Simulation summary

At the harmonic transition-state theory on RPBE//rev-vdW-DF2 level, the reaction HN(CH3)2* → N(CH3)2* + H* on Mo(111) shows a base-10 logarithm of the forward reaction rate constant in s⁻¹ at 200 °C of 6.4, a base-10 logarithm of the forward reaction rate constant in s⁻¹ at 300 °C of 7.5, a base-10 logarithm of the forward reaction rate constant in s⁻¹ at 400 °C of 8.4, a common logarithm of the rate constant of the back reaction in s⁻¹ per site, at 300 °C and unit coverages of 4.1 and a common logarithm of the reaction probability per molecule striking the surface from the gas at 300 °C of -4.0.
According to BEEF-vdW on rev-vdW-DF2 geometries, an ordered monolayer of the thiol C2H6S (R-SH → RS* + H*, R = ethyl, H* on a surface anion) on ZrO2(-111) (monoclinic, clean surface) (remark: this kind of calculation missed its lab check; at one density or more, protons moved, so the layer isn't quite the equation's product) has an energetically most favourable coverage on a per-molecule basis, of 2.25 and 4.51 of 2.25 molecules/nm².
According to r2SCAN+rVV10, a substrate-free HfO2 film 6 cation layers thick, cut parallel to the (100) plane of the antipolar Pbca crystal (Miller indices refer to a 10.0 × 5.2 × 5.0 Å cell, 2×1 supercell, clean surfaces) (remark: not checked against measurements) has an average nearest-neighbour bond length in cation plane 1 counted inwards from the surface (mean of upper and lower faces) of 2.053 angstrom, an average nearest-neighbour bond length in cation plane 2 counted inwards from the surface (mean of upper and lower faces) of 2.121 angstrom and an average nearest-neighbour bond length in cation plane 3 counted inwards from the surface (mean of upper and lower faces) of 2.130 angstrom.
At the scalar-relativistic PBE0 level, an isolated pair of neutral Ne and Ni atoms (lowest electronic state found, relative to the separate atoms) (remark: not checked against measurements) shows an interatomic potential energy U(r) at r = 0.45 Å of 744.6 eV, an interatomic potential energy U(r) at r = 0.5 Å of 535.8 eV, an interatomic potential energy U(r) at r = 0.6 Å of 297.4 eV, an interatomic potential energy U(r) at r = 0.7 Å of 177.3 eV, an interatomic potential energy U(r) at r = 0.8 Å of 109.4 eV and an interatomic potential energy U(r) at r = 0.9 Å of 67.31 eV.
At the PBEsol ΔSCF on r2SCAN+rVV10 geometries level, an O atom (bonded to H and P; accepting an H bond from O, donating an H bond to O; one of 2 alike) of intact adsorbed BuPO3H2 on dried amorphous SiO2, with strained, exposed Si and 1.4 free OH per nm² (coverage 0.69 per nm²) (remark: not checked against measurements; one small patch, and a learned potential made the glass; the surface is metastable, as it has a lower form; at best metastable, as a reacted form is lower) shows a core-level O 1s binding-energy shift (relative to O bonded to H and P in gaseous BuPO3H2) of -0.05 eV.
According to r2SCAN-D4/SMD//B3LYP-D4, the Si–N bond-breaking reaction between HF and Si(NH2)2-NH in the Si3N4 model ring Si(NH2)2NH(SiH2NH)2 under aqueous conditions (associative attack at 1 molar etchant, with 3 more water molecules included explicitly) (remark: this method missed its lab check) has a Gibbs free energy of the reactant complex relative to the separated reactants at 25 °C of -7.5 kJ mol⁻¹, an activation free energy from the separated reactants to the first transition state (Si–F bond formation) at 25 °C of 18.6 kJ mol⁻¹, a Gibbs energy change from the separated reactants to the first intermediate (adduct) at 25 °C of -31.6 kJ mol⁻¹, a free energy of intermediate 2 (an adduct) with respect to the isolated reactants at 25 °C of 4.4 kJ mol⁻¹, a free energy of the H-transfer transition state TS3 relative to the isolated reactants at 25 °C of 6.0 kJ mol⁻¹ and a Gibbs energy ΔG at 25 °C of the third intermediate (an adduct) referenced to infinitely separated reactants of -12.3 kJ mol⁻¹.
According to optB88-vdW//rev-vdW-DF2, the elementary step CH2C(C)C(C)CH2* → 2CH2CC* on the Ru(10-15) surface (remark: not checked against measurements) has a surface reaction energy ΔE, each adsorbate in its own cell of -0.54 eV.
At the PBE0-D3(BJ) on r2SCAN+rVV10 geometries level, the reaction Si-O + H2O → Si-OH + H-O of one molecule with one Si-O bond in amorphous Zn2SiO4 (at one 1.62 Å bond picked as typical, with the attacked Si bonded to 4 O, and the leaving O to 1 Si and 2 Zn at angles of 120° and 141° to the bond) (remark: a learned potential made the glass) shows a calculated band gap Eg at Γ of the pristine host (no molecule present) of 4.85 eV and a calculated zone-centre energy gap of the cell before the neighbouring molecule reacts of 4.94 eV.
According to rev-vdW-DF2//r2SCAN+rVV10, the reaction Hf(acac)* + 3 F* → Hf vacancy + HfF3(acac)(g) at a top Hf atom (originally bonded to 6 F) on a-HfF4 (surface unit cell of 1.39 nm²) (remark: not checked against measurements; one site of one small amorphous model) has a desorption energy of the etching product of 2.84 eV.
At the rev-vdW-DF2 level, an adlayer of atomic O on Si-terminated Mo5Si3(110) (1.01 nm² cell) (remark: not checked against measurements) shows an integral formation energy per adsorbate at 1.0 nm⁻², referred to gaseous O2 of -3.61 eV, an integral formation energy per adsorbate at 4.0 nm⁻², referred to gaseous O2 of -3.55 eV, an integral formation energy per adsorbate at 6.0 nm⁻², referred to gaseous O2 of -3.58 eV, an integral formation energy per adsorbate at 8.0 nm⁻², referred to gaseous O2 of -3.55 eV and an integral formation energy per adsorbate at 9.9 nm⁻², referred to gaseous O2 of -3.51 eV.
According to rev-vdW-DF2//PBE0-D3(BJ), the gas-phase reaction CH3CHO → CH3CO + H (remark: not checked against measurements) has a molar enthalpy of reaction at 298 K of 366.6 kJ mol⁻¹.
At the HSE06 on r2SCAN geometries level, an In atom (neighbours O at 2.08, 2.11, 2.15, 2.19 and 2.44 Å; nearest metal Ga at 3.15 Å; 4.59 Å from the defect) at an O vacancy (charge +1; the missing O was bonded to 4 Ga; nearest metals Ga at 1.9 Å, Ga at 2.1 Å, Ga at 2.4 Å, Ga at 2.4 Å and Ga at 3.2 Å) in amorphous In-Ga oxide (In:Ga = 1:5) (remark: a learned potential made the glass; this form is never the stable one in HSE06) shows a local s spin magnetization inside the PAW sphere of 0.008 electrons, a spin-up minus spin-down p occupancy of the atom's PAW sphere of 0.003 electrons and a d spin density integrated over the atom's PAW sphere of 0.001 electrons.
According to PBE0-D3(BJ)//ωB97X-D3(BJ), the gas-phase DEA channel IrO(OH)2 + e⁻ → IrO(OH)⁻ + OH (remark: not checked against measurements) has a thermodynamic energy threshold E_thr at 0 K of 1.13 eV.
According to RPBE//rev-vdW-DF2, the reaction Rh(EtCp)(cod)* + H* → Rh(cod)* + EtCpH* on Rh(211) (EtCpH: 1-ethylcyclopentadiene, cod: 1,5-cyclooctadiene) (remark: this method puts whole depositions too far uphill) has a surface reaction energy ΔE, each adsorbate in its own cell of -2.17 eV.
According to PBEsol on HSE06 geometries, N_i in wurtzite aluminum nitride (P63mc, No. 186) (-2 charge state, S = 1/2, symmetry close to Cs) (remark: this charge is never the stable one) has a total spin population on the Al atoms of 0.10 electrons and a total spin population on the N atoms of 0.90 electrons.
According to PBEsol, a Mo monomer on bare MgO(100) (non-reacted adsorption configuration) (remark: the same calculation in r2SCAN+rVV10 missed its lab check) has an adatom binding energy Eb, free-atom reference (positive = bound) of 0.59 eV.
According to r2SCAN + T-matrix, Au_C in 3C-silicon carbide (in the q = +3 charge state) (remark: not checked against measurements; the defect's scattering is probably a little low; a weak resonance can come from the cell's size) has a ν_res for phonon scattering of 2.5 THz.
According to r2SCAN+rVV10, bare Pt(111) following chlorine adsorption, 1.2 × 10¹⁴ cm⁻² Cl added (surface unit cell of 0.80 nm²) (remark: r2SCAN+rVV10's magnetism here may be an artefact) has a mean QTAIM (Bader) atomic charge in the starting surface, surface Pt subsequently bonded to 1 added Cl of -0.05 e, an average Bader charge on surface Pt atoms with 1 added Cl, after surface modification of 0.06 e, a ⟨d(Pt–Pt)⟩ of the intact back bonds before modification for surface Pt bonded to 1 of the added Cl atoms of 2.782 angstrom and a mean Pt–Pt back-bond length after modification, intact back bonds of surface Pt bonded to 1 added Cl of 2.813 angstrom.
According to rev-vdW-DF2//r2SCAN+rVV10, the removal of one surface atom as ZnBr2(g) on amorphous InGaZnO4 with 3.4 HBr nm⁻² adsorbed on the clean surface (surface unit cell of 1.16 nm²) (remark: not checked against measurements; a rebuilt layer, which a real surface needn't reach; an upper bound; one patch of a glass that a learned potential made) has an E_removal (easiest site found, any ligands from the surface) of 3.48 eV.
At the ωB97M-V//r2SCAN+rVV10 level, the reaction Ru(dmbd)(CO)3 → Ru(dmbd)(CO)2* + CO (Ru(dmbd)(CO)3 = tricarbonyl(2,3-dimethylbutadiene)ruthenium) at a full inhibitor layer of acetylacetone (enol) (bound by Hacac + NH2* → C5H7O2* + NH3; 3.4 per nm²), less one molecule per cell, on amorphous Si3N4 film surface with NH2 and NH site densities of 4.3 and 4.3 nm⁻², respectively (1.16 nm² surface unit cell) (remark: not checked against measurements; a spectator ligand has slipped on or left its metal; its edge-sharing tetrahedra may be unusually reactive; one patch of a glass that a learned potential made; the slab has a lower form) shows an overall reaction energy, separated reactants to separated products of 1.92 eV.
At the ωB97M-V/SMD//B3LYP-D4 level, the aqueous cleavage of the Ge-Ge bond of Ge(OH)3-GeH3 (a cluster model of germanium) by OH⁻ (3 further explicit waters, etchant at 1 mol/L, associative path) (remark: this method missed its lab check) shows a relative free energy of the product complex (PC) at 25 °C, with the sum of the isolated reactants set to zero of -2.6 kJ mol⁻¹.
According to HSE06 on r2SCAN geometries, an O atom (bonded to 2 Ga and 2 Zn; to 1 In and 2 Zn without the defect; 2.82 Å from the defect) at interstitial H (charge -1; as H on metal; nearest metals In at 1.8 Å, Zn at 2.2 Å, Zn at 2.9 Å, Zn at 2.9 Å and Ga at 3.1 Å) in amorphous In-Ga-Zn oxide (In:Ga:Zn = 1:3:2) (remark: such values missed their lab check; a learned potential made the glass; usually not the lowest form at this charge; includes a lasting rearrangement of the glass) has a ¹⁷O C_Q of -2.68 MHz.
At the ωB97X-D3(BJ) level, the pre-reaction complex of the gas-phase ligand exchange NbF5 + Al(C2H5)3 → Nb(C2H5)F4 + Al(C2H5)2F (singlet spin state) shows an Al-F internuclear distance for the bond formed in going from reactants to products of 2.04 angstrom and an aluminum-fluorine bond order from Mayer analysis for the bond that the reaction forms of 0.24.
At the HSE06 on r2SCAN+rVV10 geometries level, non-polar orthorhombic (Pbcn) HfO2 with Al on 12.5% of the cation sites and F on 6.25% of the anion sites (stress-free, one quasi-random Hf28Al4O60F4 cell) (remark: not checked against measurements) shows a calculated bandgap energy (counting any defect levels) of 6.43 eV.
At the HSE06 on r2SCAN+rVV10 geometries level, Sc-substituted wurtzite AlN (50% cation-site substitution) ((0001) film with εxx = εyy = -2% in the film plane, one Al24Sc24N48 SQS supercell, all dipoles reversed together via the layered hexagonal structure) (remark: not checked against measurements) shows an activation barrier for ferroelectric switching of 181.8 meV per formula unit.
At the rev-vdW-DF2 in VASP level, theta-CuAl2 (I4/mcm) shows a formation energy from the elements of -0.17 eV/atom. In experiments on it, the formation enthalpy is -9.75 kcal/mol (298 K).
According to r2SCAN with spin–orbit coupling + Boltzmann transport with a constant relaxation time, Cu2Sn2Y (P4/nmm, No. 129) (DFT-r2SCAN optimised crystal structure) (remark: the same calculation in r2SCAN missed its lab check on Hall coefficients for a constant mean free path) has a low-field ordinary Hall constant at 295 K for a field applied along the a direction (positive if hole-like) of 1.76 ×10⁻¹⁰ m³/C, an ordinary weak-field Hall coefficient at 295 K with the field along the c axis (negative for electron-like carriers) of 1.33 ×10⁻¹⁰ m³/C and a direction-averaged initial slope dρ_H/dB of the ordinary Hall resistivity at 295 K (negative if electron-like) of 1.62 ×10⁻¹⁰ m³/C.
At the PBE0-D3(BJ) level, the gas-phase reaction MoO2(iPr-amd)2 + H2 → MoO2H(iPr-amd) + HiPr-amd (iPr-amd: N,N'-diisopropylacetamidinato) (remark: not checked against measurements) shows a reaction enthalpy change, ΔH_rxn (298 K) of 61.1 kJ mol⁻¹ and a ΔS_rxn at 298 K and 1 bar of 113 J/(mol K).
According to PBEsol (partly with r2SCAN force constants) + T-matrix and Boltzmann transport, O on As's site in zinc-blende GaAs (F-43m) (neutral, 1 unpaired electron, O relaxed off the site, 1e20 defects/cm³) (remark: the same calculation in r2SCAN missed its lab check; leaves out scattering by the defect's spin or reorientation; rough, as it relaxed to another structure than r2SCAN's; that move may be an artifact of one k-point) has a mean phonon-defect scattering rate at 0.5 THz (force-constant perturbation only) of 0.059 ns⁻¹, a mean phonon-defect scattering rate at 1 THz (force-constant perturbation only) of 1.4 ns⁻¹, a mean phonon-defect scattering rate at 1.5 THz (force-constant perturbation only) of 13 ns⁻¹, a mean phonon-defect scattering rate at 2 THz (force-constant perturbation only) of 43 ns⁻¹, a mean phonon-defect scattering rate at 3 THz (force-constant perturbation only) of 52 ns⁻¹ and a mean phonon-defect scattering rate at 4 THz (force-constant perturbation only) of 86 ns⁻¹.
At the r²SCAN level, Ge_Ti in anatase titanium dioxide (I41/amd, No. 141) shows a nearest-neighbor Ge-O distance (charge state +2) of 1.80 angstrom, an off-center displacement of Ge (charge state +2) of 0.23 angstrom, a nearest-neighbor Ge-O distance (charge state +1) of 1.86 angstrom, an off-center displacement of Ge (charge state +1) of 0.07 angstrom, a nearest-neighbor Ge-O distance (charge state 0) of 1.89 angstrom and an off-center displacement of Ge (charge state 0) of 0.00 angstrom.
According to CCSD(T)-corrected RPA+rSE//r2SCAN+rVV10, AlMe2Cl adsorbed on Si(111), with one CH3 on each top Si atom (adsorbed without dissociation, 0.87/nm²) (remark: not checked against measurements; counts from the monomer, though the vapour can be largely dimers) has an E_ads (negative for stable adsorption) of -0.42 eV.
At the ωB97M-V/SMD//B3LYP-D4 with no outer waters level, [RuF6]²⁻(aq) (geometry: octahedral, multiplicity: 3) shows an intrinsic atomic orbital partial charge on ruthenium of 1.93 e, a mean q_IAO per F ligand of -0.66 e and an electron spin population at the ruthenium centre of 1.70.